Simulation summary

PBEsol predicts that Al substituting for Si in CaMoSiO5 in C2/c (1 in 4) has a substitution energy E_sub of -0.29 eV.

LDA gives the Sr2AsCl (11-20) surface in R-3m (film thickness 6.7 Å) a VBM depth below vacuum of 3.03 eV.

TM gives a neutral vacant selenium site (Va_Se) (site 3 of 3) in Ag2FeGeSe4 in Pmn2_1 (32-atom supercell, referenced to the pure elements) (remark: doubtful: it includes the strain energy of another functional's geometry) a defect formation energy of 1.77 eV.

r2SCAN+D3(BJ)-ATM+SOC predicts that the Ga2SSeTe (010) surface in Cm (film thickness 3.9 Å) has a conduction band minimum below the vacuum level of 3.37 eV.

r2SCAN+SOC gives the TaZn3 (0001) surface in P6_3/mmc (film thickness 20.0 Å) (remark: doubtful) a DOS within ~0.2 eV of E_F of 0.475 states/eV per atom.

rVV10 gives a 2D form of Al2S2Se in C2/m (1 ML) (remark: doubtful) a conduction band minimum below the vacuum level of 3.48 eV.

r2SCAN+rVV10 predicts that a 2D form of Hf2Zr3S7Se3 in Cm (1 ML) has a VBM depth below vacuum of 6.29 eV.

SOGGA11 predicts that a neutral vacant silicon site (Va_Si) in Y3NiGa3Si2 in P31m (27-atom supercell, referenced to the pure elements) (remark: doubtful: it includes the strain energy of another functional's geometry) has a defect formation energy of 0.99 eV.

SevenNet-0 (machine-learned potential) gives Pt2Pd in I4/mmm a cell volume per atom of 15.6 Å³/atom.

r2SCAN gives BiAsSe in Pnma a DOS within ~0.4 eV of E_F of 0.065 states/eV per atom.

r2SCAN+D4 gives the CdZn3S2Se2 (010) surface in Cm (film thickness 9.9 Å) a VBM depth below vacuum of 6.08 eV.

PBEsol predicts that Ti5Mo2C7 in R-3m has a DOS within ~0.4 eV of E_F of 0.286 states/eV per atom.